Calculated properties

- amorphous SiO2 bearing 4.1 silicon-bound CH3 groups per square nanometer, surface Si atom (bonded to 3 O, and to O of the adsorbate; 1.1 Å below the adsorbate-free surface's top heavy atom) beside reacted acetylacetone (enol) (turned into C6H11O2 (with CH3 from the slab, on Si)), adsorbed at a surface density of 0.69 × 10¹⁴ per cm²: HSE06 ΔSCF on r2SCAN+rVV10 geometries (remark: its lab check passed, but had no case like this; one small patch, and a learned potential made the glass; other products may be lower) binding energy E_b of the silicon 2p3/2 level with respect to the vacuum level of the surface without adsorbates (calibrated to one measured line) 107.98 eV, ΔBE(Si 2p3/2) vs. the substrate peak -0.12 eV